First-principles data

crystal; symmetry; case; method; remark; result
hydroxylated α-Al2O3(0001) (15.3 bridging OH/nm²); -; "band of the O-H stretch of OH bonded to two Al (the higher in wavenumber of 2 such; 2 modes per cell) at the reacting site before the step O-H* + HfBr4 → O-HfBr3* + HBr, computational cell 1.4 nm² in area"; r²SCAN+rVV10; such values missed their lab check in r2SCAN+rVV10; "intensity-weighted ⟨ν̃_harm⟩ 3865 cm^-1; anharmonic frequency (Morse estimate) 3678 cm^-1; ν̃_harm with H replaced by ²H 2813 cm^-1"
W(100) without adsorbates; -; one impact of a neutral 25 eV He atom, target at 0 K, bombarded at normal incidence, line of incidence 1.86 and 1.91 Å from two W atoms in the top surface plane, depth zero at the highest host atom, negative on the vacuum side; r²SCAN molecular dynamics; one trajectory, not a mean; "distance of the incident particle from the nearest target atom 0.4 fs into the simulation 3.51 Å; distance of the incident particle from the nearest target atom 2.3 fs into the simulation 2.98 Å; distance of the incident particle from the nearest target atom 4.1 fs into the simulation 2.51 Å; distance of the incident particle from the nearest target atom 6 fs into the simulation 2.13 Å; distance of the incident particle from the nearest target atom 8 fs into the simulation 1.90 Å; distance of the incident particle from the nearest target atom 10 fs into the simulation 1.55 Å"
clean Ir(111) single-crystal surface; -; ordered monolayer of the sulfonic acid C18H38O3S (R-SO3H → RSO3* + ½ H2, R = octadecyl), 5.24 molecules/nm², 1 per cell; rev-vdW-DF2; -; "number of gauche defects in the tails 0 per cell; mean number of surface anchoring bonds 3 per molecule; average length of the bonds between the molecule's oxygen and surface iridium 2.27 Å"
atomic I adsorbed on Ni/Si-terminated NiSi(111) precovered with 1.9 (EtCp) per nm²; -; 1.54 nm² cell; rev-vdW-DF2; -; minimum adsorbate–surface I–Si distance 2.55 Å
amorphous In-Ga-Zn oxide (In:Ga:Zn = 3:1:1); -; "Ga atom (neighbours O at 1.86, 1.90, 1.93, 2.00 and 2.05 Å; nearest metal In at 3.10 Å), defect-free, quenched sample 5"; r²SCAN ΔSCF; "not checked against measurements; a learned potential made the glass"; Ga 2p core-level shift (CLS) from the mean Ga binding energy in the pristine film 0.05 eV
the reaction Ti(CH3)2Cp2* + H* → Ti(CH3)2(Cp)* + CpH* on Si/Ti-terminated Ti5Si3(0001); -; -; harmonic transition-state theory on optB88-vdW//rev-vdW-DF2; "the same calculation in rev-vdW-DF2 missed its lab check on barriers; the program warned about an electronic state; a much lower path may exist; only an estimate, as no saddle converged"; "common logarithm of the rate constant of the forward reaction in s⁻¹ per site, at 200 °C and unit coverages -7.4; common logarithm of the rate constant of the forward reaction in s⁻¹ per site, at 300 °C and unit coverages -3.9; common logarithm of the rate constant of the forward reaction in s⁻¹ per site, at 400 °C and unit coverages -1.4; base-10 logarithm of the per-site reverse rate constant in s⁻¹ at 300 °C and unit coverages -11.1"
amorphous Ga-Zn oxide (Ga:Zn = 1:1); -; "O atom (bonded to 1 Ga and 2 Zn; 2.80 Å from the defect) at an O vacancy holding two H (charge +2; as one H on metal and a hydroxyl; the missing O was bonded to 2 Ga and 1 Zn; nearest metals Ga at 1.8 Å, Zn at 2.2 Å, Ga at 2.9 Å, Zn at 3.1 Å and Ga at 3.2 Å)"; r²SCAN; "not checked against measurements; a learned potential made the glass; without the cell's charged background, about 0.2 eV higher per unit of positive charge; with the core hole its sign may differ"; "O 1s XPS binding energy shift (initial-state approximation) referenced to the mean of all O sites in the defect-free film -0.42 eV; O 1s BE shift (initial state only, same atom, defective minus pristine) 0.07 eV"
loss of one H atom from adsorbed CH3CHNCH3 to the surface, forming CH3CNCH3* and H*, on Al-terminated NiAl(100); -; -; harmonic transition-state theory on optB88-vdW//rev-vdW-DF2; the same calculation in rev-vdW-DF2 missed its lab check on barriers; "200 °C forward rate constant, log10(k/s⁻¹) 9.1; 300 °C forward rate constant, log10(k/s⁻¹) 9.9; 400 °C forward rate constant, log10(k/s⁻¹) 10.4; base-10 logarithm of the per-site reverse rate constant in s⁻¹ at 300 °C and unit coverages 6.5; log10 γ at 300 °C, γ = reaction probability per gas-surface collision 0.0"
the gas-phase protolysis Ta(N(CH3)2)5 + N2H4 → Ta(N(CH3)2)4(NH2NH) + HN(CH3)2; -; -; PBE0-D3(BJ)//ωB97X-D3(BJ); the same calculation in ωB97M-V missed its lab check on activation energies; enthalpy barrier at 298 K with respect to the free reactants on the singlet potential energy surface 18.0 kJ mol⁻¹
α-cristobalite SiO2(101) with 4.9 single silanols per nm²; -; "reaction La-O-H* + AlMe3 → La-O-AlMe2* + CH4 (next cycle's ligand exchange; following O-H* + LaCp3 → O-La(C5H5)2* + CpH and then O-La(C5H5)2* + H2O → O-La(C5H5)(OH)* + CpH and then O-La(C5H5)(OH)* + H2O → O-La(OH)2* + CpH; the grafted La is bonded to two O and two OH of the surface), 1.63 nm² cell"; HSE06-D3(BJ)//r²SCAN+rVV10; the starting surface has a lower form; slab LUMO energy relative to vacuum after the reaction step (any gaseous product removed) -1.16 eV
a Si vacancy near the interface of SiO2 on the polar faces of 4H-SiC (model 3); -; 3.2 Å into the 4H-SiC from interface 1, the Si face, (0001), of 4H-SiC against SiO2, at a site bonded to 4 C; HSE; "one site in one model; the defect moves or rebonds away from this site; a broken-symmetry spin state"; "total spin magnetization in charge state 0 0.00 μB; nearest C–C spacing across the vacancy for q = 0 1.55 Å; highest Hirshfeld atomic spin density, on C, q = 0 -0.47 μB"
uncovered (111) face of aluminum; -; band of the umbrella of CH3 bonded to Si (2 modes per cell) at the reacting site after the step SiMe3* → SiMe2* + Me* (earlier: SiMe3(NMe2) dissociates at its bond to NMe2), computational cell 1.1 nm² in area; GGA-PBEsol; "such values missed their lab check in r2SCAN+rVV10; the product may have lower forms"; intensity-weighted ⟨ν̃_harm⟩ 1180 cm^-1
4H-carborundum; P63mc; vanadium-on-Si substitution next to a vacancy on the Si sublattice, 4H polytype, charge -2, spin 1/2, on the hexagonal site of Si and the quasi-cubic site of Si, about C1 symmetry, nucleus: Si with 4 C at 1.83 to 1.91 Å, 1.83 Å from the atom with the most spin, the lower in isotropic coupling's size of 2 such; HSE; "the ground state is unsure; the isotropic part lacks core polarization"; "A_iso(²⁹Si) 27.7 MHz; anisotropic HF interaction constant b for ²⁹Si (defined by A∥ = a + 2b) 0.56 MHz"
gas-phase dissociative electron attachment e⁻ + CoEt(CO)4 → CoEt(CO)3⁻ (rearranged) + CO; -; -; PBE0-D3(BJ)//ωB97X-D3(BJ); "not checked against measurements; the double hybrid and the other functionals disagree"; 0 K thermochemical limit for the reaction -0.35 eV
HfZrO4; Pc; F on O's site next to Ti on Hf's site, polar orthorhombic phase, Hf and Zr in alternate (001) planes, charge 0, spin 1/2, on the O site with 2 Hf and 1 Zr at a mean 2.11 Å, about C1 symmetry, nucleus: Hf with 7 O at 2.02 to 2.29 Å, 3.72 Å from the atom with the most spin; HSE; "hardly checked against measurements for such a metal; the isotropic part lacks core polarization"; "Hf-177 isotropic HFCC -0.89 MHz; ¹⁷⁷Hf anisotropic hyperfine parameter b (A∥ = a + 2b) -0.11 MHz"
the reaction Al(N(CH3)2)3Br* → Al(N(CH3)2)2Br* + N(CH3)2* on Al-terminated D023-ZrAl3(110); -; -; r²SCAN+rVV10//rev-vdW-DF2; the same calculation in rev-vdW-DF2 missed its lab check; ETS − EIS, with the adsorbed reactant as initial state 0.39 eV
H-terminated Si(001)-(2×1); -; band of the twist of BH2 bonded to two Ge (one mode per cell) at the reacting site after the step BH3(g) + H* → BH2* + H2(g) (at a surface Ge atom next to Ge), computational cell 2.4 nm² in area; r²SCAN+rVV10; "not checked against measurements; the product may have lower forms"; infrared intensity per cell for polarization perpendicular to the surface 0.0 km/mol
cubic lanthanum sesquioxide; Ia-3; S_O center; HSE; "r2SCAN misplaces the host's 4f levels; the host's gap may be too narrow"; "(2+/0) CTL above the VBM 1.79 eV; (2+/0) CTL below the CBM 3.16 eV; acceptor ionization energy (0/1−) 4.55 eV; (0/1−) CTL below the CBM 0.40 eV"
cubic scandium sesquioxide; -; Zr_Sc–H_i center, charge 0, C1 symmetry, local vibrational mode: the 2nd highest of 3; HSE06 at r²SCAN's lattice; -; harmonic frequency calculated in the 80-atom host supercell with one k-point 1331 cm^-1
amorphous oxide of In and Zn in the atomic ratio 5:1; -; "O atom (neighbours Zn at 2.00 Å (which has 4 O), In at 2.11 Å (5 O), In at 2.19 Å (6 O), In at 2.41 Å (5 O); 3.24 Å from the defect) at an O vacancy (charge 0; the missing O was bonded to 3 In; nearest metals In at 1.7 Å, In at 1.8 Å, In at 2.1 Å, In at 3.5 Å and In at 3.8 Å)"; r²SCAN; "such values missed their lab check; a learned potential made the glass; it may ionize in a larger cell"; "¹⁷O quadrupole coupling C_Q (eQV_zz/h) 1.13 MHz; quadrupolar asymmetry 0.25"
CoCl2* → CoCl* + Cl* on Co/Si-terminated CoSi(100) with 3.4 preadsorbed N(CH3)2 per nm²; -; slab area 1.17 × 10⁻¹⁴ cm² per cell; r²SCAN+rVV10//rev-vdW-DF2; "this method puts whole depositions too far uphill; the energy of spin polarization is rev-vdW-DF2's; the slab's lower magnetic state isn't used"; reaction energy at infinite separation of the adsorbed species -0.57 eV
β-ZrF4(-111); -; reaction Zr* + 4 F* + 3 Ga(NMe2)3(g) → Zr vacancy + ZrF(NMe2)3(g) + 3 GaF(NMe2)2(g) at a top Zr atom (originally bonded to 6 F), 1.80 nm² cell; ωB97M-V//r²SCAN+rVV10; r2SCAN+rVV10 missed its lab check on which materials etch; overall energy of reaction per atom etched 4.23 eV
isolated H adatom on an unsupported WSi2N4 monolayer; -; -; dielectric-dependent range-separated hybrid r²SCAN; such values missed their lab check; "(1+/1−) CTL above the VBM 1.41 eV; (1+/1−) CTL below the CBM 1.85 eV; defect level ε(+1/-1) with respect to the vacuum level -4.39 eV"
extra Ir in BPSG doped at 3 B and 2 P per 14 Si; -; ensemble mean over amorphous models, lowest-energy site in each; r²SCAN+rVV10 on r²SCAN geometries; "not checked against measurements; the glass is a bond-switching model"; "(2+/1+) CTL above the VBM 1.08 eV; (1+/0) CTL above the VBM 1.87 eV; acceptor ionization energy (0/1−) 3.83 eV"
capacitor stack at 0 V (film: wurtzite Al0.75Y0.25N (0001), both electrodes: Co (0001)); -; 8-cation-layer film, minority cations ordered in zigzag chains, hcp-Co electrodes strained to the film lattice, monodomain model with sharp interfaces; LDA on r²SCAN+rVV10 geometries; "the same calculation in r2SCAN+rVV10 missed its lab check; includes any change in the interface's bonding"; n-type SBH difference between polarization states (away from minus toward the electrode) -0.24 eV
gas-phase silylation NbH3Cp2 + Si2H6 → NbH2(SiH3)Cp2 + SiH4; -; -; PBE0-D3(BJ)//ωB97X-D3(BJ); not checked against measurements; enthalpy barrier at 298 K with respect to the free reactants on the singlet potential energy surface 173.6 kJ mol⁻¹
gaseous SiF3(OMe); -; name: trifluoro(methoxy)silane; G0W0@ωB97X-D3(BJ)//ωB97X-D3(BJ); not checked against measurements; "vertical ionization energy from occupied level 10 (counted from the HOMO, degenerate levels as one) 20.4 eV; vertical ionization energy from occupied level 11 (counted from the HOMO, degenerate levels as one) 23.8 eV; vertical ionization energy from occupied level 12 (counted from the HOMO, degenerate levels as one) 32.5 eV; vertical ionization energy from occupied level 13 (counted from the HOMO, degenerate levels as one) 37.9 eV; vertical ionization energy from occupied level 14 (counted from the HOMO, degenerate levels as one) 38.7 eV"
lone Ag ad-atom on Rh(110); -; -; r²SCAN+rVV10; "this method missed its lab check on metal adatoms; the slab's magnetism may be an artefact"; ΔE_ads from the free atom (negative = exothermic) -3.293 eV
Al1 Mo3; Pm-3n; C_i center, P_CH4 = P_H2 = 1 bar, solid solution only, compounds not considered; PBEsol on rescaled r²SCAN geometries; not checked against measurements; "log₁₀ ceq (dissolved C atoms per host atom, T = 100 °C) -40.8; log₁₀ ceq (dissolved C atoms per host atom, T = 400 °C) -19.9; log₁₀ ceq (dissolved C atoms per host atom, T = 800 °C) -10.1"
aqueous conversion of [In(C3H4N2)2(OH)(H2O)3]²⁺ (octahedral, singlet, ligand bound by 2 ring N, protonated at ring N ×2) to [In(C3H4N2)2(OH)(H2O)4]²⁺ (pentagonal bipyramidal, singlet, ligand bound by 2 ring N, protonated at ring N ×2); -; "balanced by liquid water; ligand, in any protonation state: imidazole"; r²SCAN-D4/SMD//B3LYP-D4 with no outer waters; not checked against measurements; standard Gibbs energy difference (products − reactants) at 25 °C 23.0 kJ mol⁻¹
amorphous Y2O3 network; -; one Ar atom, at one cell's bottleneck, in a ring of 5 Y and 5 O atoms, centred 1.61 Å from the nearest atom of the undisturbed glass, closest contact Ar to O 2.66 Å; rev-vdW-DF2 on r²SCAN+rVV10 geometries; "not checked against measurements; a learned potential made the glass; bonds of the glass change; one of the path's saddles is unconfirmed, so the barrier may be too low; a lower path may be missing"; "bottleneck energy of the easiest permeation path through the glass, relative to the permeant in vacuum 3.69 eV; activation energy for diffusion, from the most stable site to the top of the easiest path through the glass 2.35 eV"
chromium at the coincidence-lattice interface of copper (111) with the titanium-terminated (111) face of TiN; -; Γ = 1/0.66 atoms/nm², 4:3 interface supercell, twisted by 30°, TiN lattice strained -2.4% and -2.4%; RPBE; "the same calculation in r2SCAN missed its lab check; an idealized interface, with no sites tried inside the TiN; the conductor would break within itself first"; Rice-Wang change in cleavage work per impurity atom (negative when embrittling), impurity left on the TiN side of the cleaved interface 0.20 eV